compound; space group; case; theory; remark; result; measured
In2GaPSb2; I-4m2; -; vdW-DF-cx; -; V/N 29.7 Å³ per atom; -
Ta2O5; Cmmm; (010) surface, 19.4 Å film; DFT (PBE); -; valence band maximum below the vacuum level 5.53 eV; -
BrKO4; I41/a, tetragonal; -; SevenNet-l3i5 (machine-learned potential); -; "G_VRH 8.05 GPa; aggregate Young's modulus Y (VRH) 20.70 GPa; elastic stiffness coefficient c11 29.51 GPa; elastic stiffness coefficient c12 12.96 GPa; elastic stiffness coefficient c13 10.40 GPa; elastic stiffness coefficient c33 21.13 GPa"; -
L12 Ag3Au; Pm-3m, cubic; -; DFT (PBE); -; electronic density of states near the Fermi level (within about 0.2 eV) 0.306 states/eV per atom; -
In3GaSe4; Pm; -; PBE+D3(BJ); doubtful: the gap is so narrow that the bands may be inverted; direction-averaged hole mass mh (harmonic mean) 0.110 m0; -
CuTeBr; Fddd; -; PBE+D3(BJ); -; "lattice parameter a 4.992 Å; unit-cell parameter b 22.29 Å; lattice parameter c 22.63 Å; density 5.719 g/cc; average nearest-neighbor distance 2.505 Å; mean interlayer spacing ⟨d⟩ 5.572 Å"; -
C5Hf4Zr; C2/m, monoclinic; -; PET-OMAD-S (machine-learned potential); -; lowest zone-center optical phonon frequency (negative if imaginary) 119.5 cm⁻¹; -
Co3Fe2Ni3; Pmmm, orthorhombic; Au_Ni center (site 3 of 3), on 1 of 12 sublattice sites; DFT (PBEsol); -; "electronic density of states near the Fermi level (within about 0.4 eV) 0.863 states/eV per atom; spin polarization near EF -44.99 %; net spin magnetization integrated over the cell 47.11 μB; maximum local spin moment 2.665 μB"; -
GeO4Sn; P-421m, tetragonal; Ta_Sn center, on 1 of 4 sublattice sites; DFT (PBEsol); doubtful; substitution energy -2.68 eV; -
Co2NiRuSi8; Pmm2, orthorhombic; -; DFT (PBE); -; "density 5.144 g/cc; average nearest-neighbor distance 2.329 Å; lattice parameter a 3.806 Å; unit-cell parameter b 5.534 Å; lattice parameter c 7.698 Å; mean interatomic distance between nickel and its 8 nearest neighbouring atoms 2.358 Å"; -
GeO4Si; P21212, orthorhombic; Bi_Ge center, on 1 of 4 sublattice sites; DFT (LDA); doubtful; "net spin magnetization integrated over the cell 0.005 μB; maximum local spin moment 0.001 μB"; -
HfO8TiZr2; Cmm2, orthorhombic; -; DFT (PBE); -; "calculated width of the largest electronic gap close to EF 2.509 eV; calculated HOMO-LUMO gap 2.509 eV"; -
Hg3Li; P63/mmc, hexagonal; neutral B_i center, 24-atom simulation cell, +1.2% equibiaxial strain parallel to (0001); DFT (PBEsol); -; maximum change in position of a host atom 0.145 Å; -
(100) O'3-NaNiO2 surface; -; 7.5 Å thick; DFT (r2SCAN); -; calculated bandgap 0.23 eV; -
Na2AgAl3O6; C2/m; -; r2SCAN+D4; -; formation energy per atom -2.55 eV atom⁻¹; -
(001) BCr surface; Cmcm, orthorhombic; 5.8 Å thick; DFT (PBEsol); doubtful; surface formation energy 4.35 J/m^2; -
GaLaMg; P-62m, hexagonal; -; DFT (PBE); -; "electronic density of states near the Fermi level (within about 0.4 eV) 0.545 states/eV per atom; G_VRH 33.58 GPa; aggregate Young's modulus Y (VRH) 82.19 GPa; elastic stiffness coefficient c11 83.40 GPa; elastic stiffness coefficient c12 26.94 GPa; elastic stiffness coefficient c13 34.80 GPa"; -
Co2Rh; Immm, orthorhombic; -; DFT (PBEsol); -; lowest zone-center optical phonon frequency (negative if imaginary) 169.6 cm⁻¹; -
Nb2O8VW; Cmm2, orthorhombic; -; DFT (r2SCAN); not the ground state; V/N 11.2 Å³ per atom; -
(11-20) CoMnN2 surface; R3m, rhombohedral; 7.4 Å thick; DFT (PBEsol); doubtful; surface formation energy 1.53 J/m^2; -
Ag4Au2In5Sn; Cm, monoclinic; -; DFT (r2SCAN); -; formation energy per atom -0.02 eV atom⁻¹; -
zinc-blende CdSe; F-43m, cubic; Mn_Cd center, 25% Mn doping; PW91; -; "net spin magnetization integrated over the cell 5 μB; maximum local spin moment 4.680 μB"; -
CMo3N3Ti; P3m1, trigonal; -; DFT (r2SCAN); -; electronic density of states near the Fermi level (within about 0.4 eV) 0.334 states/eV per atom; -
Al2Cu2Ni3Rh; Fmm2, orthorhombic; -; PET-OMat-S (machine-learned potential); -; "transverse acoustic velocity vT in polycrystalline form 2.751 km/s; elastic Debye temperature θD 399.7 K"; -
O3-CoLiO2; -; neutral V_O center, supercell size: 28 atoms; DFT (PBEsol); -; "mean outward relaxation of the nearest neighbours around the defect 0.017 Å; maximum change in position of a host atom 0.097 Å"; -
(001) AlNi surface; P213, cubic; 9.3 Å thick; DFT (PBE); -; surface formation energy 1.78 J/m^2; -
(10-10) C2TaV surface; R-3m, rhombohedral; 5.3 Å thick; DFT (PBEsol); -; electronic density of states near the Fermi level (within about 0.2 eV) 0.490 states/eV per atom; -
Si4GeC3; P-43m; -; DFT (PBE); -; "transverse acoustic velocity vT in polycrystalline form 5.494 km/s; elastic Debye temperature θD 772.0 K"; -
(010) MgO2Zn surface; Cmmm, orthorhombic; 15.4 Å thick; rSCAN; -; E_vac − EF 5.22 eV; -
rhombohedral InSe; -; -; r2SCAN+D4; -; direction-averaged hole mass mh (harmonic mean) 0.191 m0; hole mass = 0.17 m_e (γ, along c, photoluminescence)
MoSeTe; P3m1, trigonal; 2D sheet, 2 ML; rVV10; doubtful; electron affinity χ 3.63 eV; -
(010) C2Ge3Si3Sn2 surface; Cm, monoclinic; 7.5 Å thick; PET-OMat-S (machine-learned potential); -; surface formation energy 0.77 J/m^2; -